1. Nb₂TiRe (space group P2/m): PBEsol mean distance from the Ti site to its 8 nearest neighbours 2.772 Å
2. Ti₂SeTe₃ (space group P2₁/m): r2SCAN+D3(BJ) mean distance from the Ti site to its 8 nearest neighbours 2.938 Å
3. TiYTa₂O₈ (space group C2): PBE mean distance from the Ti site to its 8 nearest neighbours 2.254 Å
4. WTi (space group P2₁/m): PBEsol mean distance from the Ti site to its 8 nearest neighbours 2.746 Å